Calculated properties

r2SCAN + spin-orbit coupling run on monoclinic GaInTe3 in Cc, p-type carriers (remark: The undoped crystal's own electrons and holes change the coefficient by 10 μV/K or more up to 10¹⁸ per cm³ at 900 K, and the second set's often at heavier doping and lower temperature too. Those values hang on the gap, and on giving electrons and holes the same relaxation time. r2SCAN usually makes a gap too narrow. HSE06 gives these bands a gap of 1.18 eV) finished: maximum PF/τ at 300 K with a Seebeck coefficient of at least 100 μV/K in magnitude = 3.5 ×10¹⁰ W/(m K² s), maximum PF/τ at 600 K with a Seebeck coefficient of at least 100 μV/K in magnitude = 14 ×10¹⁰ W/(m K² s)
HSE06 + spin-orbit coupling run on tetragonal GaInAg2Te4 in I-4, conduction-band electrons finished: maximum PF/τ at 600 K with a Seebeck coefficient of at least 100 μV/K in magnitude = 3.1 ×10¹⁰ W/(m K² s), maximum PF/τ at 900 K with a Seebeck coefficient of at least 100 μV/K in magnitude = 6.5 ×10¹⁰ W/(m K² s)
HSE06 + spin-orbit coupling run on tetragonal AlInCu2S4 in I-42m, p-type carriers finished: maximum PF/τ at 300 K with a Seebeck coefficient of at least 100 μV/K in magnitude = 15 ×10¹⁰ W/(m K² s)
HSE06 + spin-orbit coupling run on ZrSi2O6 in C2/c, electrons (remark: The electrons are so heavy that they may hop rather than move in bands, which the calculation assumes) finished: (PF/τ)_max (300 K) = 12 ×10¹⁰ W/(m K² s), (PF/τ)_max (600 K) = 12 ×10¹⁰ W/(m K² s), (PF/τ)_max (900 K) = 12 ×10¹⁰ W/(m K² s)
r2SCAN + spin-orbit coupling run on ZnGa2S4 in P-42m, holes finished: (PF/τ)_max (300 K) = 29 ×10¹⁰ W/(m K² s), (PF/τ)_max (600 K) = 74 ×10¹⁰ W/(m K² s), (PF/τ)_max (900 K) = 100 ×10¹⁰ W/(m K² s)
HSE06 + spin-orbit coupling run on Sr2NF in Fd-3m, holes (remark: The holes are so heavy that they may hop rather than move in bands, which the calculation assumes) finished: (PF/τ)_max (300 K) = 9.7 ×10¹⁰ W/(m K² s), (PF/τ)_max (600 K) = 13 ×10¹⁰ W/(m K² s), (PF/τ)_max (900 K) = 15 ×10¹⁰ W/(m K² s)
r2SCAN + spin-orbit coupling run on pyrite-type PtBi2 in Pa-3, holes (remark: The undoped crystal's own electrons and holes change the coefficient by 10 μV/K or more up to 10²¹ per cm³ at 300 K, up to 10²¹ at 600 K and up to 10²¹ at 900 K, and the second set's often at heavier doping and lower temperature too. Those values hang on the overlap, and on giving electrons and holes the same relaxation time. HSE06 gives these bands no gap) finished: (PF/τ)_max (300 K) = 6.6 ×10¹⁰ W/(m K² s), (PF/τ)_max (600 K) = 10 ×10¹⁰ W/(m K² s), (PF/τ)_max (900 K) = 6.3 ×10¹⁰ W/(m K² s)
HSE06 + spin-orbit coupling run on Cd(BH4)2 in P42nm, holes finished: (PF/τ)_max (300 K) = 24 ×10¹⁰ W/(m K² s), (PF/τ)_max (600 K) = 50 ×10¹⁰ W/(m K² s), (PF/τ)_max (900 K) = 56 ×10¹⁰ W/(m K² s)
r2SCAN + spin-orbit coupling run on trigonal SrGeTeO6 in P312, p-type carriers (remark: The holes are so heavy that they may hop rather than move in bands, which the calculation assumes) finished: (PF/τ)_max (300 K) = 17 ×10¹⁰ W/(m K² s), (PF/τ)_max (600 K) = 18 ×10¹⁰ W/(m K² s), (PF/τ)_max (900 K) = 18 ×10¹⁰ W/(m K² s)
r2SCAN + spin-orbit coupling run on K2ZrO3 in Pnma, electrons finished: (PF/τ)_max (300 K) = 3.1 ×10¹⁰ W/(m K² s), (PF/τ)_max (600 K) = 8.7 ×10¹⁰ W/(m K² s), (PF/τ)_max (900 K) = 16 ×10¹⁰ W/(m K² s)
HSE06 + spin-orbit coupling run on Zn2BeO3 in Imm2, electrons finished: (PF/τ)_max (300 K) = 2.4 ×10¹⁰ W/(m K² s), (PF/τ)_max (600 K) = 6.6 ×10¹⁰ W/(m K² s), (PF/τ)_max (900 K) = 12 ×10¹⁰ W/(m K² s)
r2SCAN + spin-orbit coupling run on orthorhombic MgSrBaAsP in Cmc21, conduction-band electrons finished: (PF/τ)_max (300 K) = 3.7 ×10¹⁰ W/(m K² s), (PF/τ)_max (600 K) = 13 ×10¹⁰ W/(m K² s), (PF/τ)_max (900 K) = 26 ×10¹⁰ W/(m K² s)